{"formula": "La5In3", "sg": "C2/c, monoclinic", "xc": "r²SCAN", "density of states within about 0.4 eV of the Fermi level [states/eV per atom]": 1.016}
{"formula": "V2RhPt", "sg": "Cmmm", "xc": "HSEsol", "density of states within about 0.4 eV of the Fermi level [states/eV per atom]": 0.645}
{"formula": "Y5Ir2", "sg": "P-1, triclinic", "case": "Cu dopant on an Ir site, sublattice concentration 1/8", "xc": "HSE12", "density of states within about 0.4 eV of the Fermi level [states/eV per atom]": 0.754}
{"formula": "Heusler TiCo2Sn", "case": "Mo dopant on a Ti site, Mo doping level: 12.5%", "xc": "PBEsol", "density of states within about 0.4 eV of the Fermi level [states/eV per atom]": 0.749, "spin polarisation near the Fermi level [%]": -22.88, "net spin moment of the cell [μB]": 17.13, "largest spin moment on one atom [μB]": 1.078}
{"formula": "W2RhAl5", "sg": "P4/mmm, tetragonal", "case": "neutral Al antisite on the Rh site, 32-atom simulation cell", "xc": "r²SCAN", "density of states within about 0.4 eV of the Fermi level [states/eV per atom]": 0.452}
{"formula": "YSi2", "sg": "P6/mmm", "case": "Na substituting for Si, 6.25% Na", "xc": "HSE06", "remark": "doubtful", "density of states within about 0.4 eV of the Fermi level [states/eV per atom]": 0.423}
{"formula": "MnFe2PtNi12", "sg": "I4/mmm, tetragonal", "case": "neutral Fe monovacancy, 32-atom simulation cell", "xc": "PBEsol", "density of states within about 0.4 eV of the Fermi level [states/eV per atom]": 1.126, "spin polarisation near the Fermi level [%]": -37.85, "net spin moment of the cell [μB]": 30.57, "largest spin moment on one atom [μB]": 3.384}
{"formula": "Hf5Si3", "sg": "P-31m, trigonal", "xc": "vdW-DF3-opt2", "density of states within about 0.4 eV of the Fermi level [states/eV per atom]": 0.490}
{"formula": "Y2Sc2In2O", "sg": "I4/mmm, tetragonal", "xc": "SG4", "remark": "doubtful: the average over energy may be far from the value at the Fermi level itself, and can even change the other way", "density of states within about 0.4 eV of the Fermi level [states/eV per atom]": 0.584}
{"formula": "MgTb", "sg": "Pm-3m", "xc": "PBEsol", "remark": "doubtful", "density of states within about 0.4 eV of the Fermi level [states/eV per atom]": 3.773}
{"formula": "HfTiCu2Ge4", "sg": "P4mm", "case": "Zr substituting for Ti, 1 in 4", "xc": "r²SCAN", "density of states within about 0.4 eV of the Fermi level [states/eV per atom]": 0.385}
{"formula": "ZrTaSnTe6", "sg": "P1, triclinic", "xc": "rVV10", "density of states within about 0.4 eV of the Fermi level [states/eV per atom]": 0.471}
{"formula": "Pt2Al3", "sg": "P-3m1, trigonal", "case": "W dopant on an Al site (11-fold site), sublattice concentration 1/27", "xc": "PBEsol", "density of states within about 0.4 eV of the Fermi level [states/eV per atom]": 0.239}
{"formula": "TiHf2NbTe8", "sg": "P1, triclinic", "case": "Se dopant on a Te site (site 8 of 8), sublattice concentration 1/16", "xc": "LDA", "density of states within about 0.4 eV of the Fermi level [states/eV per atom]": 0.501}
{"formula": "CrIr5", "sg": "Cmmm, orthorhombic", "xc": "HSE06", "density of states within about 0.4 eV of the Fermi level [states/eV per atom]": 0.611, "spin polarisation near the Fermi level [%]": 22.17, "largest spin moment on one atom [μB]": 2.983}
{"formula": "ZrNiB4", "sg": "Cmmm", "xc": "r2SCAN+rVV10", "density of states within about 0.4 eV of the Fermi level [states/eV per atom]": 0.289}
{"formula": "Hf8C4N3", "sg": "C2/m, monoclinic", "xc": "HISS", "density of states within about 0.4 eV of the Fermi level [states/eV per atom]": 0.189}
{"formula": "ordered BaMg2In1.5Ga0.5", "sg": "C222, orthorhombic", "case": "Sn dopant on an In site (5-fold site), sublattice concentration 1/9", "xc": "SOGGA", "density of states within about 0.4 eV of the Fermi level [states/eV per atom]": 0.579}
{"formula": "Zr5Ge3N", "sg": "P6_3/mcm, hexagonal", "xc": "rMS-RPBEl", "density of states within about 0.4 eV of the Fermi level [states/eV per atom]": 0.448}
{"formula": "Y2Pd4ZnSi3", "sg": "P-4m2", "xc": "HSE06", "density of states within about 0.4 eV of the Fermi level [states/eV per atom]": 0.410}
{"formula": "pyrite-type PdSe2", "case": "Hf dopant on a Pd site, sublattice concentration 1/8", "xc": "optB88-vdW", "density of states within about 0.4 eV of the Fermi level [states/eV per atom]": 0.627}
{"formula": "Zr2PtNiGe4", "sg": "Pm, monoclinic", "case": "neutral Ni antisite on the Ge site (next to 3 Ge, 2 Ni, 1 Pt and 3 Zr), 32-atom simulation cell", "xc": "HSEsol", "density of states within about 0.4 eV of the Fermi level [states/eV per atom]": 0.330}
{"formula": "ζ-FeZn13", "case": "Ga dopant on a Zn site (site 1 of 5), Ga doping level: 7.69%", "xc": "PBEsol", "density of states within about 0.4 eV of the Fermi level [states/eV per atom]": 0.264}
{"formula": "PtSeTe", "sg": "C2/m, monoclinic", "case": "neutral Se monovacancy (site 1 of 2), 36-atom simulation cell", "xc": "rVV10", "density of states within about 0.4 eV of the Fermi level [states/eV per atom]": 0.344}